Computed values

With PBE0-D3(BJ), we obtain for gaseous AgCl(OH2) a molecular dipole moment of 8.80 D, a HOMO level of -6.98 eV, a calculated HOMO-LUMO energy gap of 5.11 eV, a zero-point vibrational energy (ZPVE) of 66.4 kJ/mol, a standard molar entropy at 298 K of 315 J/(mol K) and a harmonic wavenumber of the strongest infrared band of 372 cm-1. With r2SCAN+rVV10, we obtain for cluster of 4 Co atoms on Cu(111) (lowest in energy among the heaped or upright isomers) a shortest Co-Co internuclear distance in the cluster of 2.30 Å, a nearest-neighbour distance to surface Cu of 2.42 Å, a net Bader charge of the cluster of 0.47 e, a sum of the Hirshfeld spin moments of the cluster atoms of 8.6 Bohr magnetons and a metal–support adhesion energy of the whole cluster, with the free cluster held in its adsorbed shape (positive if bound) of 6.73 eV. With ωB97M-V//ωB97X-D3(BJ), we obtain for the gas-phase dissociative electron attachment e⁻ + CH2C≡CH → C2H + CH2⁻ (parent molecule: propargyl radical) (remark: not checked against measurements) a thermodynamic threshold (T = 0 K) of 5.79 eV. With B3LYP-D4/C-PCM, we obtain for the aqueous cleavage of the Si-H bond of Si-H on the dimer of a nine-atom cage cut from Si(100) and capped with H (a cluster model of silicon) by F⁻ (microsolvated by 3 extra waters, 1 mol/L etchant, associative route) (remark: this method missed its lab check; B3LYP-D4 and ωB97M-V disagree, so the saddle may be misplaced; a lower path may exist) a Gibbs free energy increase at 25 °C between the two points that define the ωB97M-V barrier of 177.0 kJ/mol. With DFT-LDA, we obtain for Y-doped antipolar o-Hf0.5Zr0.5O2 (Pbca), Y on 6.25% of cation sites, 1.56% compensating and 3.12% uncompensated V_O as fractions of O sites (fully relaxed, single Hf15Zr15Y2O61 SQS) (remark: not checked against measurements) a shortest cell edge in the pseudocubic setting of 4.989 Å, a bpc (apc ≤ bpc ≤ cpc) of 5.018 Å and a longest edge of the pseudocubic cell of 5.202 Å. With r2SCAN+rVV10, we obtain for the coincidence interface of Si-terminated CoSi2(111) with two sheets of graphene (3:7 coincidence cell, 10.9° rotation, graphene strained 0.1% and 0.1%) (remark: not checked against measurements; an idealized interface) an energy per unit area to cleave the CoSi2 just behind its interfacial layer of 3.67 J/m². Calculations on the gas-phase ion-pair formation e⁻ + Mo(EtCp)(NO) → Mo(EtCp)⁺ (rearranged) + NO⁻ + e⁻ with r2SCAN-D4//ωB97X-D3(BJ) (remark: not checked against measurements; a ground state's spin is unsure) yield a thermodynamic threshold (T = 0 K) of 9.24 eV. Calculations on a free-standing [0001] nanowire (d = 1.05 nm) of cobalt (Co) [P63/mmc, hexagonal] (33-atom repeat unit, axial transport at 300 K) with r2SCAN on rescaled PBEsol geometries (remark: not checked against measurements; a lower magnetic state may have been missed; the k-mesh may miscount a channel) yield a Sharvin conductance of 9.71 G₀, an area-normalized ballistic conductance of 0.858 ×10¹⁵ S/m², a specific ballistic conductance (G/A) divided by its bulk value of 0.628, a conductivity relative to bulk at the same constant relaxation time of 0.652 and a G↑/(G↑ + G↓) in the ballistic limit (↑ = majority spin) of 52 %. Calculations on one Ge atom filling a single Si vacancy in the top atomic layer of the Si-terminated (10-12) facet of NbSi2 with rev-vdW-DF2 (remark: this method missed its lab check on pure metals) yield a substitution energy of Ge for Si relative to bulk Ge and bulk Si of -0.19 eV and an energy change on moving the impurity to this site from an equivalent site 4.1 Å below the surface of -0.58 eV. With PW6B95-D3(BJ)//ωB97X-D3(BJ), we obtain for the gas-phase reaction Mo(cyclo[CH2CHCHCHCHCHCH])(CO)2 + C6H5OH → MoH(cyclo[CH2CHCHCHCHCHCH])(OC6H5)(CO)2 (second reactant: a molecular model of a phenolic hydroxyl; surface modeled: an oxidised carbon mask, or a resist) (remark: not checked against measurements) an enthalpy of activation at 298 K (singlet pathway, from separated reactants) of 5.0 kJ/mol. With LAK, we obtain for F interstitial in a TiN(001)/amorphous SiO2/TiN(001) stack containing 1.7 additional O per nm² (separation of 2.0 Å from the electrode's top atomic plane facing interface 1, areal concentration 8.6×10¹³ cm⁻²) (remark: one site in one model) a defect-induced gain in Bader electrons of the electrode of -0.73 and a net Bader charge of the F atom of -0.85 e. Calculations on the reaction RuCpEt(CO)2 → Ru(C5H5)(CO)2* + Et* (RuCpEt(CO)2 = dicarbonyl(cyclopentadienyl)(ethyl)ruthenium) on bare Pt(111) slab (surface cell area 1.07 nm²) with rev-vdW-DF2//r2SCAN+rVV10 (remark: r2SCAN+rVV10 missed its lab check on barriers; a lower path may exist; its electronic state is in doubt) yield an activation energy from the adsorbed state of 0.91 eV and a transition-state energy relative to the separated reactants of -1.22 eV. With harmonic transition-state theory on optB88-vdW//rev-vdW-DF2, we obtain for Cl–H bond scission in adsorbed HCl on Ir(111) with a Cl precoverage of 6.8 × 10^14 cm⁻² (supercell area of 1.03 nm²) (remark: the same calculation in rev-vdW-DF2 missed its lab check on clean surfaces' barriers; an adsorbed state may be short-lived) a log₁₀ of the forward rate constant kf (s⁻¹) at 200 °C of 11.8, a log₁₀ of the forward rate constant kf (s⁻¹) at 300 °C of 11.8 and a log₁₀ of the forward rate constant kf (s⁻¹) at 400 °C of 11.9. Calculations on the gas-phase protolysis Co(acac)2 + HCOOH → Co(HCOO)(acac) + Hacac (Hacac: acetylacetone (enol), acac: acetylacetonate) with ωB97M-V//ωB97X-D3(BJ) (remark: this method missed its lab check on transition metals' reaction enthalpies) yield an enthalpy of reaction at 298 K of 35.3 kJ/mol, a Gibbs free energy of the products relative to the reactants at 100 °C and 1 bar of 27.8 kJ/mol, a Gibbs free energy of the products relative to the reactants at 200 °C and 1 bar of 25.6 kJ/mol, a Gibbs free energy of the products relative to the reactants at 300 °C and 1 bar of 23.4 kJ/mol and a Gibbs free energy of the products relative to the reactants at 400 °C and 1 bar of 21.2 kJ/mol. Calculations on the gas-phase dissociative ionization e⁻ + ZnEt(NHtBu) → Zn(NHtBu) + C2H5⁺ + 2 e⁻ with r2SCAN-D4//ωB97X-D3(BJ) (remark: not checked against measurements) yield a thermodynamic threshold (T = 0 K) of 11.02 eV. Calculations on an O atom (bonded to 1 In and 3 Ga; 2.46 Å from the defect) at interstitial H (charge +1; as a hydroxyl; nearest metals Ga at 2.4 Å, Ga at 2.5 Å, Ga at 2.8 Å, Ga at 2.8 Å and In at 3.2 Å) in amorphous multicomponent oxide with In, Ga and Zn cations in a mole ratio of 2:3:1 with LAK on r2SCAN geometries (remark: such values missed their lab check; a learned potential made the glass) yield a ¹⁷O QCC (C_Q) of 2.33 MHz. With r2SCAN meta-GGA, we obtain for Al on Zn's site with added H near the interface of amorphous HfO2 on amorphous InGaZn4O7 (6.8 Å into the amorphous InGaZn4O7 from interface 1) (remark: one site in one model; not checked against measurements) a detachment energy of hydrogen as a free atom when the Fermi level lies at the valence band edge of amorphous InGaZn4O7 of 3.86 eV, an energy required to remove the H atom to a free atom, with the Fermi level at midgap of amorphous InGaZn4O7 of 3.20 eV and an energy required to remove the H atom to a free atom, with the Fermi level at the CBM of amorphous InGaZn4O7 of 2.54 eV. Calculations on lanthanum on the aluminum site in sapphire (aluminum oxide) (charge +2, spin 1, about C1 symmetry, nucleus: O with 3 Al at 1.87 to 1.95 Å, 1 O at 2.10 Å and 1 La at 2.23 Å, 2.1 Å from the atom with the most spin) with r2SCAN on HSE06 geometries (remark: in a test radical the isotropic part was over 25% off the all-electron value) yield an isotropic part of the ¹⁷O hyperfine tensor of -41.2 MHz and an anisotropic ¹⁷O hyperfine coupling constant b (A∥ = a + 2b) of -29.5 MHz. With HSE06 (partly with r2SCAN force constants) + T-matrix and Boltzmann transport, we obtain for gallium on the beryllium site in wurtzite beryllia (+1 charge state, 1 × 10²⁰ defects per cm³, at 300 K within the relaxation time approximation, excluding scattering by free carriers) (remark: the same calculation in r2SCAN missed its lab check on dopants that give free carriers; the defect's scattering is probably a little low) a phonon frequency f_50 at 50% of the accumulated κph of 11 THz and a phonon mean free path at 50% cumulative thermal conductivity of 45 nm. With RPBE//rev-vdW-DF2, we obtain for the reaction SiHCl* → SiH* + Cl* on Si-terminated IrSi(011) (axes b < a < c) (remark: no saddle, as the path falls straight to the products) a ΔE_max of the proposed path vs. adsorbed reactant of 0.30 eV. Calculations on a free-standing (111) nanofilm (thickness 0.69 nm) of aluminum (Al) [Fm-3m, cubic] (slab of 3 atomic layers, ordered Cl adlayer (7.3 atoms/nm²) on the top surface, 300 K, transport along [1-21]) with r2SCAN meta-GGA (remark: not checked against measurements; partly reconstructed from the ideal cut; the adsorbed atoms are so close that they probably repel and overlap) yield a ballistic electrical conductance per unit width with a rigid -0.2 eV shift of the Fermi level of 12.4 G₀/nm, a ballistic electrical conductance per unit width with a rigid -0.1 eV shift of the Fermi level of 12.5 G₀/nm, a ballistic electrical conductance per unit width with a rigid +0.1 eV shift of the Fermi level of 13.5 G₀/nm and a ballistic electrical conductance per unit width with a rigid +0.2 eV shift of the Fermi level of 13.7 G₀/nm. With r2SCAN meta-GGA, we obtain for an ordered alloy with Be on 1 of 8 Ga sites in GaAs [F-43m] (neutral Ga7BeAs8 cell of symmetry F-43m, in shear on (111) along [11-2], other stresses relaxed) an interatomic distance of the most elongated Be-As neighbor pair at 0% applied shear strain of 2.295 Å, an interatomic distance of the most elongated Be-As neighbor pair at 1.4% applied shear strain of 2.295 Å, an interatomic distance of the most elongated Be-As neighbor pair at 3.5% applied shear strain of 2.297 Å, an interatomic distance of the most elongated Be-As neighbor pair at 7% applied shear strain of 2.303 Å, an interatomic distance of the most elongated Be-As neighbor pair at 10.5% applied shear strain of 2.310 Å and an interatomic distance of the most elongated Be-As neighbor pair at 14% applied shear strain of 2.320 Å. With HSE06 at r2SCAN's lattice, we obtain for an oxygen–tin defect pair (O_i–Sn_Si) in alpha-quartz silicon dioxide [P3221, trigonal] (charge 0, C1 symmetry, local vibrational mode: the only one, in a phonon gap) (remark: its lab check passed, but had no case like this) a harmonic vibrational frequency of 1006 cm-1. Calculations on an SnS-type monolayer of SnSe (at +4% biaxial strain, relaxed from a polar start) with r2SCAN+rVV10 (remark: not checked against measurements) yield a σ_2D along the armchair direction (tensile > 0) of 1.13 N/m and a zigzag 2D stress σ_zig (positive = tensile) of 1.94 N/m.